Calculated properties

According to optB88-vdW//rev-vdW-DF2, Al/Ru-terminated RuAl(110) with adsorbed PH3 (remark: the same calculation in rev-vdW-DF2 missed its lab check; some starts fell apart, so it may be short-lived) has an E_ads (negative if bound) of -1.68 eV.

At the DFT (r2SCAN) level, an As dangling bond (backed by two Ga and one As) with added F near the interface of Al2O3 on As-terminated GaAs(001) (1.2 Å into GaAs from its As-terminated (001) underside, which forms interface 2 with Al2O3) (remark: one site in one model; the site was built around H, so may be tight; a lower structure may be missing; the passivant doesn't stay bonded at the defect; the defect moves or rebonds away from this site; not checked against measurements) shows an E_bind(F) referenced to F interstitial 8.9 Å deep in GaAs, E_F at valence-band maximum of GaAs, positive for binding of 1.44 eV.

According to r2SCAN+rVV10 on rev-vdW-DF2 geometries, an ordered monolayer of the thiol C6HF5S (R-SH → RS* + ½ H2, R = pentafluorophenyl) on bare Ag(111) (2.78 molecules per nm², 1 per cell) (remark: not checked against measurements) has a substrate workfunction (WF) before SAM deposition of 4.53 eV.

At the DFT (r2SCAN) level, a Zn atom (neighbours O at 1.93, 2.06, 2.08 and 2.10 Å; H at 1.68 Å; nearest metal Ga at 2.96 Å; 1.68 Å from the defect) at an O vacancy holding one H (charge -1; as H on metal; the missing O was bonded to 2 Ga and 1 Zn; nearest metals Ga at 1.5 Å, Ga at 1.5 Å, Zn at 2.1 Å, Zn at 3.5 Å and Zn at 3.6 Å) in amorphous mixed oxide of indium, gallium and zinc in the atomic proportions 1:4:1 (remark: such values missed their lab check; a learned potential made the glass; metals trap two of the electrons, and in HSE06 such forms are almost never as stable as charge +1) shows a ⁶⁷Zn quadrupole coupling C_Q (eQV_zz/h) of -8.6 MHz and an electric field gradient asymmetry parameter of 0.86.